{"compound": "Co5Fe11", "space_group": "P4/mmm, no. 123", "system": "(211) facet", "method": "r²SCAN", "surface energy [J m-2]": 2.85}